Computed values

| formula | symmetry | case | theory | result |
|---|---|---|---|---|
| monoclinic In8Al4P6Sb3As3 | Cm, #8 | - | PET-OMat-S (machine-learned potential) | E_mix (ref. In4Al2P3As3 and In4Al2P3Sb3, both P3m1) 2.893 meV per atom |
| TaNbN2 | P3m1 | - | TM | average DOS within approximately ±0.4 eV of the Fermi level 0.195 states/eV per atom |
| tetragonal FeIr2Pt | I-4m2, #119 | (1 0 0) facet, 7.6 Å film | DFT (PBEsol) | average nearest-neighbor distance 2.586 Å; film thickness measured between the outermost atomic centers 5.722 Å; min. internuclear distance 2.527 Å |
| tetragonal Y4AuAg3 | P4/mmm, #123 | neutral native Y interstitial, 32-atom cell, from the pure elements | PET-OMat-S (machine-learned potential) | formation energy 3.29 eV |
| trigonal SrAlSi2 | P-3m1, #164 | neutral H interstitial defect, 32-atom cell | DFT (PBEsol) | average DOS within approximately ±0.4 eV of the Fermi level 0.219 states/eV per atom |
| RuSnSe | - | (010)-oriented film, about 9 Å thick (on the ordered crystal's own axes), with S for the outermost Se | OFR2 | average DOS within approximately ±0.2 eV of the Fermi level 0.601 states/eV per atom |
| trigonal In2AlPAs2 | P-3m1, #164 | (10-10) facet, 6.7 Å film | mTASK | IP 4.18 eV |
| tetragonal Ta3Mo4 | I4/mmm, #139 | - | PET-MAD-S 1.6 (machine-learned potential) | lowest zone-center optical phonon frequency (negative if imaginary) 69.32 cm^-1 |